Task: estimate the HSE06 result for the (100) face of CsRbBr₂F₂ (space group #107) (8.3-Å-thick slab).
Answer: mean distance to the nearest neighbour 2.502 Å, distance between the film's outermost nuclei 6.768 Å and shortest distance between two atoms 2.334 Å

Q: What does r2SCAN+SOC give for P substituting for Se (3-fold site) in V2Se3 (space group P21/m) (1 in 18)?
A: The density of states within about 0.4 eV of the Fermi level is 0.689 states/eV per atom.

Task: estimate the r2SCAN result for the (110) face of LiGaO₂ (space group #122) (7.9-Å-thick slab).
Answer: calculated band gap 3.26 eV
In experiments on bulk LiGaO2 (orthorhombic, Pna21), the band gap is 5.6 eV.

Q: What does HSE06 give for a neutral Cu-site vacancy (V_Cu) (next to 3 Al, 10 Cu and 1 Ru) in RuNiCu₉Al (space group #156) (36-atom supercell, elemental reference states) (remark: doubtful: it includes the strain energy of another functional's geometry)?
A: The formation energy is 0.72 eV.

Q: What does r2SCAN give for CdPbAsSb (space group I212121)?
A: The density is 6.454 g/cm³, the mean distance to the nearest neighbour is 2.732 Å, the lattice constant a is 6.386 Å, the lattice constant b is 6.452 Å, the lattice constant c is 12.90 Å and the mean distance from Pb to its 4 nearest neighbours is 2.829 Å.

Task: estimate the PBEsol result for a Mn substitutional on vanadium (Mn_V) in NbVP (space group #157) (on 1 of 9 sublattice sites).
Answer: substitution energy 0.21 eV

Task: estimate the HSE06 result for a (110)-oriented slab of IrPtGe₄ (approx. thickness 8 Å, Ru instead of the outermost Ir).
Answer: density of states within about 0.2 eV of the Fermi level 0.432 states/eV per atom

Task: estimate the HSE06 result for a Zn substitutional on Ga (Zn_Ga) (site 2 of 2) in AgGa₂Se₄ (space group #82) (on 1 of 10 sublattice sites) (remark: doubtful: it relaxed to a cell whose proportions differ from the given one's by over 8%).
Answer: substitution energy 1.18 eV

Task: estimate the r2SCAN+rVV10 result for neutral C at an interstitial site (Cᵢ) in SrZn (space group #62) (Sr-rich environment, 32 atoms per supercell).
Answer: formation energy 1.47 eV

Q: What does HSE06 give for Ba₃LaTa₂O₉ (space group #164)?
A: The density of states within about 0.4 eV of the Fermi level is 0.193 states/eV per atom.

Q: What does OFR2 give for a Sr substitutional on Ca (Sr_Ca) in Ca₂PdAl₃ (space group #194) (on 1 of 12 sublattice sites) (remark: doubtful: it includes the strain energy of another functional's geometry)?
A: The substitution energy is 0.47 eV.

Task: estimate the PBEsol result for the (110) face of CaAgF₄ (space group #88) (8.1-Å-thick slab).
Answer: ionization energy 7.54 eV

Task: estimate the PBEsol result for a (101)-oriented slab of Sc₃PdGa₂ (≈9-Å-thick layer, film plane {310} in the underlying cubic frame, outermost Ga exchanged for In).
Answer: work function 3.50 eV

Q: What does BEEF-vdW give for Lu₈C₃N (space group #166) (remark: doubtful: it includes the strain energy of another functional's geometry)?
A: The formation energy is -0.56 eV per atom.

Q: What does HSE06 give for the (001) face of RbPO₃ (space group #14) (12.0-Å-thick slab)?
A: The ionization energy is 7.27 eV.

Q: What does PBEsol give for FeCoNi₄ (space group #25)?
A: The magnetic moment is 1.14 μB per atom.

Q: What does vdW-DF3-opt2 give for Cd3Hg2Se2S3 (space group Imm2) (remark: doubtful: it includes the strain energy of another functional's geometry)?
A: The energy of mixing from Cd3Hg2Se5 and Cd3Hg2S5 in the Imm2 structure is 8.032 meV/atom.

Q: What does r2SCAN give for neutral antisite Ti on the Hf sublattice (Ti_Hf) in ordered Hf₀.₅Ti₀.₅Al₂ (space group #216) (periodic cell with 48 atoms)?
A: The density of states within about 0.4 eV of the Fermi level is 0.383 states/eV per atom.

Q: What does r2SCAN give for a neutral P-site vacancy (V_P) in In₂Al₂N₃P (space group #6) (periodic cell with 32 atoms)?
A: The density of states within about 0.4 eV of the Fermi level is 0.095 states/eV per atom.

Task: estimate the PBEsol result for a neutral Ti-on-Zn antisite in B2 TiZn (space group Pm-3m) (32-atom cell) (remark: doubtful: the moment doesn't fit the electron count, so bands are partly filled on this k-mesh).
Answer: calculated gap between filled and empty levels 0.000 eV

Task: estimate the HSE06 result for Sb2O3 (space group P21/c).
Answer: calculated band gap 3.24 eV
Experimentally, Sb2O3 (phase not stated) has a band gap of 4.2 eV.

Task: estimate the LDA result for Al₆As₅P (space group #8).
Answer: formation energy -0.52 eV per atom

Q: What does PBEsol give for Hf₆AlAs₂ (space group #189)?
A: The formation energy is -0.65 eV per atom.

Task: estimate the r2SCAN result for the (11-20) face of Au₄In₂Sb (space group #166) (3.6-Å-thick slab).
Answer: density of states within about 0.2 eV of the Fermi level 0.460 states/eV per atom